Formula; Symmetry; Case; Method; Remark; Calculated band gap [eV]
Cu(IO3)2; P21; -; HSE06 hybrid DFT; -; 3.48
Fe₂PSi; No. 31; spin polarisation off; r2SCAN meta-GGA; -; 0.00
ZnWO₄ (zinc tungsten oxide); No. 13; -; HSE06 hybrid DFT; -; 4.40
LuHfTaB₆ (lutetium hafnium tantalum boride); No. 187; -; r2SCAN meta-GGA; -; 0.00
CsHoS₂ (cesium holmium sulfide); No. 166; -; GW (G0W0@r2SCAN); 4f levels left out; 3.80
CuInCl₄ (copper indium chloride); No. 112; -; HSE06 hybrid DFT; -; 2.89
ordered Rb₀.₂₅Li₀.₇₅F; No. 121; -; r2SCANh; -; 8.07
Mg₅Sb₂Te₂; No. 216; -; HSE06 hybrid DFT; -; 0.37
Ca₂Zn₂HfN₄ (calcium zinc hafnium nitride); No. 166; -; HSE06 hybrid DFT; -; 1.66
Cs₃PaO₄ (cesium protactinium oxide); No. 5; -; HSE06 hybrid DFT; -; 1.95
Li₄Y₃Mg₃Si₄ (lithium yttrium magnesium silicide); No. 71; -; DFT (PBE); -; 0.00
CsNbN₂ (cesium niobium nitride); No. 122; -; DFT (PBE); -; 1.71